r2SCAN gives a two-dimensional crystal of TlIn2I3 (remark: doubtful: it includes the strain energy of another functional's geometry) an energy of mixing from InI and TlI as such sheets of 0.874 meV/atom.
PBE gives a two-dimensional crystal of TlInI2 an energy of mixing from InI and TlI as such sheets of 0.786 meV/atom.